DFT results

formula; space group; system; functional; remark; result
IrZn2TlSe4; #164; -; HSE06; -; "computed smallest valence-to-conduction band separation at the same k-point 2.37 eV; bandgap calculated with spin–orbit coupling (SOC) 1.15 eV; volumetric mass density 7.57 g/cm^3; decomposition energy (negative if stable) 21 meV/atom"
Sn3In4O12; #2; -; HSE06; -; ΔHf -1.61 eV/atom
AgSbSiO5; #52; -; r2SCAN; -; bulk elastic modulus 98 GPa
Ca12CoMn3Zr16O48; P1; -; r2SCAN; -; "volumetric mass density 4.59 g/cm^3; decomposition energy (negative if stable) 49 meV/atom; cohesive energy 6.73 eV/atom"
Cu3ZnInSnO6; C2; -; HSE06; -; computed VBM–CBM gap 1.83 eV
Zr2TiSi2; P4/mbm; (201) surface; r2SCAN; -; surface energy per unit area 1.96 J/m²
CsSc18C9; P-31m; -; r2SCAN; the magnetic order is undecided; "maximum local magnetic moment 0.05 μB; saturation magnetization 0.00 T; absolute value of the spin polarization at EF 0.00 %"
AlInCu2Te4; #82; -; r²SCAN+rVV10; -; ΔHf -0.36 eV/atom
TiZr2Hf3C4N2; #11; -; PBEsol; -; ΔHf -1.29 eV/atom
In4Sb2Te3; #44; -; r²SCAN+rVV10; -; net magnetic moment μ 0.00 μB/atom
W31CoN48; #8; neutral nitrogen-site vacancy, μ_N at the N-rich limit; r2SCAN; -; defect formation enthalpy ΔHf 1.29 eV
ScKSe2; #166; -; r2SCAN; -; electronic part of the relative permittivity at the r²SCAN level 5.76
Cr8Ni3Zn; C2/m; -; r2SCAN; -; "shear modulus μ 80 GPa; modulus of elasticity in tension 199 GPa"
Na16Ce9O27; #8; -; r2SCAN; -; cell volume per atom 14.4 Å³/atom
α-iron disilicide; -; dilute Al solute; r2SCAN; -; "E_sol(Al_Si) -0.38 eV; solution energy of Al on the Si site at saturation -0.08 eV; change in supercell volume on replacing one silicon atom with aluminum 2.7 Å³"
OsBiSe; #14; -; r2SCAN; -; net magnetic moment μ 0.00 μB/atom
HfLi2N2; #164; -; the RPA on formation and cohesion (on r²SCAN's orbitals); -; "RPA-calculated E_form -1.29 eV/atom; cohesive energy in the random-phase approximation 5.04 eV/atom"
In2SrP2; #194; -; HSE06; -; computed VBM–CBM gap 1.02 eV
AlZnPt2; #123; -; r2SCAN; -; "shear modulus μ 77 GPa; modulus of elasticity in tension 204 GPa"
AlPt6Ni; #123; -; r2SCAN; -; "volumetric mass density 18.05 g/cm^3; decomposition energy (negative if stable) 24 meV/atom; cohesive energy 5.67 eV/atom; N(EF) 0.63 per eV per atom"
Th2O2S; #164; (01-15) slab; r2SCAN; -; surface energy per unit area 1.06 J/m²
HfGe2 (hafnium digermanide); #63; -; r2SCAN; -; "shear modulus μ 75 GPa; modulus of elasticity in tension 187 GPa"
LuCuThS4; P4122; (111) surface; r2SCAN; perhaps lowered by a distortion; surface energy per unit area 0.69 J/m²
LiMg2GaTe4; Pmn21; -; HSE06; -; "computed smallest valence-to-conduction band separation at the same k-point 2.82 eV; bandgap calculated with spin–orbit coupling (SOC) 2.34 eV"